Computed values

Within HSE06, a Re-for-Ti substitution in O66.67Ti33.33 glass (remark: this method failed its lab check; a learned potential made the glass) is found to have a standard deviation of the (+3/+2) charge transition level above the VBM across sites of 0.18 eV, a standard deviation of the (+2/+1) charge transition level above the VBM across sites of 0.22 eV and a standard deviation of the (+1/0) charge transition level above the VBM across sites of 0.18 eV.

amorphous Si80Mg20 oxide was studied in r²SCAN (remark: a learned potential made the glass), where its calculated energy gap including band tails equals 4.505 eV.

Within r2SCAN+rVV10, SiO2-Al2O3 glass (molar ratio 77.3:22.7) (remark: a learned potential made the glass; this method failed its lab check; its conductivities tend to be low) is found to have a κAF(600 K) of 1.13 W m-1 K-1.

Within r2SCAN+rVV10, amorphous Sn43In33Ga24 oxide (remark: a learned potential made the glass; this method failed its lab check; its conductivities tend to be low) is found to have a κAF(100 K) of 0.444 W m-1 K-1, a κAF(150 K) of 0.593 W m-1 K-1, a κAF(200 K) of 0.697 W m-1 K-1, a κAF(250 K) of 0.769 W m-1 K-1, a κAF(400 K) of 0.882 W m-1 K-1 and a κAF(500 K) of 0.916 W m-1 K-1.

Within r2SCAN+rVV10, Si0.62B0.27Ca0.11O1.3N0.3 glass (remark: a learned potential made the glass) is found to have an average Born effective charge of B of 2.07 e, an average Born effective charge of Ca of 2.34 e, an average Born effective charge of N of -1.96 e, an average Born effective charge of O of -1.69 e and an average Born effective charge of Si of 3.19 e.

Within r2SCAN+rVV10, Se62As20In18 glass (remark: a learned potential made the glass; its conductivities tend to be high) is found to have a Cahill-Watson-Pohl minimum thermal conductivity at T = 300 K of 0.30 W m-1 K-1, a high-temperature amorphous limit of thermal conductivity (Cahill–Pohl) of 0.30 W m-1 K-1, a P-wave velocity VP of 2.44 km s⁻¹ and a shear-wave velocity VS of 1.32 km s⁻¹.

Within HSE06, a Ga-for-Al substitution in Al40O60 glass (remark: this method failed its lab check; a learned potential made the glass; often metastable) is found to have a standard deviation of the (0/-1) charge transition level above the VBM across sites of 0.36 eV.

Si0.86Ca0.08B0.06O1.05N0.56 glass was studied in r2SCAN+rVV10 (remark: a learned potential made the glass), where its mass density equals 2.614 g/cm^3, its tensile modulus equals 115.759 GPa, its mean cationic coordination number ⟨CN⟩ equals 4.095, its mean bond distance equals 1.753 Å and its energy of formation equals -2.222 eV atom⁻¹.

Within r²SCAN, amorphous Ta60Si20N20 (remark: a learned potential made the glass; some cells are partly ordered) is found to have a cv (harmonic, 500 K) of 0.201 J/(g K) and a cv (harmonic, 600 K) of 0.204 J/(g K).

Within r2SCAN+rVV10, Ta2O5-TeO2 glass (molar ratio 26.6:73.4) (remark: a learned potential made the glass; this method failed its lab check; its conductivities tend to be low) is found to have a κAF(100 K) of 0.300 W m-1 K-1, a κAF(150 K) of 0.394 W m-1 K-1, a κAF(200 K) of 0.461 W m-1 K-1, a κAF(250 K) of 0.510 W m-1 K-1, a κAF(400 K) of 0.594 W m-1 K-1 and a κAF(500 K) of 0.621 W m-1 K-1.

Within r2SCAN+rVV10, amorphous Si65Al13Y13B9 oxide (remark: a learned potential made the glass) is found to have a cv (harmonic, 100 K) of 0.254 J/(g K), a cv (harmonic, 150 K) of 0.391 J/(g K), a cv (harmonic, 200 K) of 0.505 J/(g K), a cv (harmonic, 250 K) of 0.600 J/(g K), a cv (harmonic, 300 K) of 0.678 J/(g K) and a cv (harmonic, 400 K) of 0.798 J/(g K).

Within r2SCAN+rVV10, amorphous Zn40Sn39Mg21 oxide (remark: a learned potential made the glass) is found to have a high-frequency dielectric constant ε∞ of 3.97 and a static dielectric constant of 13.4.